Calculated properties

Compound  Symmetry  System  Method  Volume [Å³/atom]
Cd3HgTe4  Cm  -1% biaxial strain in the (100) plane  Stillinger-Weber (force field)  33.5